DFT results

| formula | symmetry | functional | result |
|---|---|---|---|
| Ba2CrZrO6 | I4/mmm | r²SCAN+U | Cr–O nearest-neighbor distance 1.92 Å; Zr–O nearest-neighbor distance 2.09 Å; Ba–O nearest-neighbor distance 2.85 Å |
| Ni2In-type SrF2 | P63/mmc | DFT-r2SCAN | Sr–F nearest-neighbor distance 2.38 Å |
| Sc2Zn | Pnma, no. 62 | DFT-r2SCAN | Sc–Zn nearest-neighbor distance 2.76 Å |
| Br6NaTiTl2 | P-1, no. 2 | r²SCAN+U+rVV10 | Ti–Br nearest-neighbor distance 2.56 Å; Na–Br nearest-neighbor distance 2.83 Å; Tl–Br nearest-neighbor distance 3.32 Å |
| KCaUBr6 | P-31c | r²SCAN+U | Ca–Br nearest-neighbor distance 2.90 Å; U–Br nearest-neighbor distance 2.93 Å; K–Br nearest-neighbor distance 3.32 Å |
| Y2PdGe2 | C2/m | DFT-r2SCAN | Pd–Ge nearest-neighbor distance 2.52 Å; Y–Ge nearest-neighbor distance 2.97 Å |
| MoPt2Si3 | Pmc21, no. 26 | DFT-r2SCAN | Pt–Si nearest-neighbor distance 2.39 Å; Mo–Si nearest-neighbor distance 2.53 Å |
| tetragonal double perovskite strontium iron niobate | - | r²SCAN+U | Nb–O nearest-neighbor distance 1.98 Å; Fe–O nearest-neighbor distance 2.02 Å; Sr–O nearest-neighbor distance 2.62 Å |
| Sc7GeS5 | Cmcm | DFT-r2SCAN | Sc–S nearest-neighbor distance 2.50 Å; Sc–Ge nearest-neighbor distance 2.70 Å |
| Ag5GaLa6 | Immm, no. 71 | DFT-r2SCAN | La–Ga nearest-neighbor distance 3.26 Å; La–Ag nearest-neighbor distance 3.28 Å |
| ordered Cs0.5Rb0.5AsS2 | C2, no. 5 | r²SCAN+rVV10 | As–S nearest-neighbor distance 2.24 Å; Cs–S nearest-neighbor distance 3.41 Å; Rb–S nearest-neighbor distance 3.42 Å |
| Bi2CaO8Ta | Cmmm, no. 65 | DFT-r2SCAN | Ta–O nearest-neighbor distance 1.96 Å; Bi–O nearest-neighbor distance 2.14 Å; Ca–O nearest-neighbor distance 2.25 Å |
| Pd5Sr2Zn5 | Pmmm, no. 47 | DFT-r2SCAN | Pd–Zn nearest-neighbor distance 2.57 Å; Sr–Pd nearest-neighbor distance 3.04 Å |
| AlCa2Ga6 | P-3m1, no. 164 | DFT-r2SCAN | distance between nearest gallium atoms 2.63 Å; Ga–Al nearest-neighbor distance 2.68 Å; Ca–Ga nearest-neighbor distance 3.16 Å |
| Mg11Sr | I41/amd, no. 141 | DFT-r2SCAN | distance between nearest magnesium atoms 3.01 Å; Sr–Mg nearest-neighbor distance 3.84 Å |
| CaGeSe2 | P4/mmm, no. 123 | DFT-r2SCAN | Ca–Se nearest-neighbor distance 2.90 Å; Ge–Se nearest-neighbor distance 2.90 Å |
| IrNi2Zr | Pmmn, no. 59 | DFT-r2SCAN | Ni–Ir nearest-neighbor distance 2.55 Å; Zr–Ni nearest-neighbor distance 2.72 Å |
| Cs2RbYF6 | Fm-3m | DFT-r2SCAN | Y–F nearest-neighbor distance 2.16 Å; Rb–F nearest-neighbor distance 2.66 Å; Cs–F nearest-neighbor distance 3.42 Å |
| K4O12Pa3Sn | Im-3m, no. 229 | DFT-r2SCAN | Sn–O nearest-neighbor distance 2.11 Å; Pa–O nearest-neighbor distance 2.15 Å; K–O nearest-neighbor distance 3.03 Å |
| As2CsGaRb2 | Ibam, no. 72 | r²SCAN+rVV10 | Ga–As nearest-neighbor distance 2.56 Å; Rb–As nearest-neighbor distance 3.34 Å; distance between nearest cesium atoms 3.46 Å |
| CGaMn2 | R3m, no. 160 | DFT-r2SCAN | Mn–C nearest-neighbor distance 1.97 Å; Mn–Ga nearest-neighbor distance 2.66 Å |
| Ce3LiS6 | Cmc21, no. 36 | DFT-r2SCAN | Li–S nearest-neighbor distance 2.46 Å; Ce–S nearest-neighbor distance 2.72 Å |
| Co3Si | Pnma, no. 62 | DFT-r2SCAN | Co–Si nearest-neighbor distance 2.29 Å |
| CaIn4LaNi2 | Amm2, no. 38 | DFT-r2SCAN | Ni–In nearest-neighbor distance 2.65 Å; Ca–Ni nearest-neighbor distance 2.92 Å; La–Ni nearest-neighbor distance 2.92 Å |